ScOBiS₂ in #129; r2SCAN+D3(BJ); m_h* (harmonic average over directions) 0.168 m_e
As₂Te₂S in #160; PBE+D3(BJ) (remark: doubtful: the gap is so narrow that the bands may be inverted); m_h* (harmonic average over directions) 0.046 m_e
ordered Sn₀.₂Si₀.₈C in #156, uniaxially strained by +3% along [11̄00], zero transverse strain; GFN1-xTB (tight binding); m_h* (harmonic average over directions) 1.068 m_e; strain-induced change in total energy 12.49 meV atom⁻¹; uniaxial stress (tension positive) 11.17 GPa
Al6P5As in P3m1; PBEsol+D3; m_h* (harmonic average over directions) 0.378 m_e
ordered Sc₀.₅Al₀.₅N in #156, [112̄0] axis strained uniaxially by -2.4%; PBEsol; m_h* (harmonic average over directions) 3.658 m_e; strain-induced change in total energy 4.043 meV atom⁻¹; uniaxial stress (tension positive) -4.453 GPa
lead(II) zirconate in #87, lattice parameters set to PbTiO₃ values; PBEsol+U; m_h* (harmonic average over directions) 1.184 m_e
wurtzite GaN in P63mc, +2% biaxial strain in the (0001) plane; PBEsol; m_h* (harmonic average over directions) 0.362 m_e; strain-induced change in total energy 11.46 meV atom⁻¹; mean in-plane stress (negative in compression) 7.962 GPa [observed: unstrained GaN (wurtzite, P63mc): hole mass = 0.8 m_e (approximate)]
Pb₃ZrTi₂O₉ in #25, ε_biax = -1% in the (100) plane; PBEsol; m_h* (harmonic average over directions) 0.483 m_e; strain-induced change in total energy 1.831 meV atom⁻¹; mean in-plane stress (negative in compression) -1.958 GPa
Sc₂Se₂Te, 2D slab, biaxially strained in plane by +0.75%; GLLB-SC; m_h* (harmonic average over directions) 0.376 m_e
Ge8SSe7 in Cm, +0.8% biaxial strain in the (001) plane; LDA (remark: doubtful); m_h* (harmonic average over directions) 0.446 m_e
ordered Sn₀.₂₅Si₀.₇₅ in #143; mBJ; m_h* (harmonic average over directions) 0.232 m_e
InGa₃Al₂P₂As₄ in #1, [100] axis strained uniaxially by +2%; PBE; m_h* (harmonic average over directions) 0.163 m_e